A (101) slab of MoPt3Cu2 [P4/mmm, No. 123] (8.0-Å-thick slab) was studied in HSE, where its work function equals 5.17 eV.

Within r²SCAN, a (110) slab of TaPt [Cmcm, No. 63] (8.1-Å-thick slab) is found to have a work function of 4.26 eV.

The (10-10) surface of TiNi3Zn2 [P-3m1] (3.5 Å film) was studied in LDA, where its work function equals 3.89 eV.

Within GGA-PBEsol, a (11-20) slab of ScAuIn [P-6m2, No. 187] (11.6-Å-thick slab) is found to have a work function of 4.27 eV.

Within GGA-PBEsol, the (10-10) surface of PdZn5 [P-62m] (4.1 Å film) is found to have a work function of 3.90 eV.

A (110) slab of TaFe4Al3 [P4/mmm, No. 123] (4.1-Å-thick slab) was studied in r²SCAN, where its work function equals 4.46 eV.

A (001) slab of RuAsTe [P2_1/c, No. 14] (5.9-Å-thick slab) was studied in rSCAN (remark: doubtful), where its work function equals 4.97 eV.

The (110) surface of Ta9Nb2 [C2/m] (8.9 Å film) was studied in r²SCAN, where its work function equals 4.11 eV.

A (110) film of Ca5PdAu4 (about 8 Å thick, with Ag for the outermost Au) was studied in r²SCAN, where its work function equals 2.98 eV.

A (11-20) slab of Ni2CuAl5 [R3m, No. 160] (6.9-Å-thick slab) was studied in r2SCAN+rVV10, where its work function equals 4.37 eV.

The (110) surface of Ti2NbSb [P4/mmm] (7.3 Å film) was studied in GGA-PBEsol, where its work function equals 4.26 eV.

A (110) slab of rock salt DyS (3.9-Å-thick slab) was studied in r²SCAN (remark: not the ground state), where its work function equals 2.33 eV.

The (110) surface of Mg4Ga2N [I41/amd] (7.5 Å film) was studied in r²SCAN, where its work function equals 3.67 eV.

Within r²SCAN, a (10-10) slab of Mg2LaAu4Zn [R-3m, No. 166] (3.9-Å-thick slab) is found to have a work function of 3.12 eV.

The (110) surface of NbMnFeAl [F-43m] (6.2 Å film) was studied in HISS (remark: doubtful), where its work function equals 4.52 eV.

A (001) slab of Co2Pt [I4_1/amd, No. 141] (5.5-Å-thick slab) was studied in GGA-PBEsol, where its work function equals 5.18 eV.

Within HSE, a (10-10) slab of Ti3W3Al2 [R32, No. 155] (10.2-Å-thick slab) is found to have a work function of 3.98 eV.

A (110) slab of TaRuAu [I4mm, No. 107] (7.0-Å-thick slab) was studied in GGA-PBEsol, where its work function equals 4.93 eV.

A (010) slab of LiAuP2 [C2/m, No. 12] (14.5-Å-thick slab) was studied in HSE, where its work function equals 5.13 eV.

Within TASK, a (0001) slab of Nb4W3 [R-3m, No. 166] (19.4-Å-thick slab) is found to have a work function of 3.67 eV.

Within TM, a (110) slab of CaMgAuIn [Cmc2_1, No. 36] (8.2-Å-thick slab) is found to have a work function of 3.95 eV.

Within HSE, the (10-10) surface of SrRh2 [P63/mmc] (4.7 Å film) (remark: doubtful) is found to have a work function of 2.41 eV.

Within GGA-PBEsol, substitutional In on the Ge site in a sheet of SnGeTe3 (1 of 6 replaced) is found to have a work function of 4.83 eV.

Within GGA-PBEsol, a (100) slab of TiRh5 [Cmmm, No. 65] (5.7-Å-thick slab) is found to have a work function of 4.79 eV.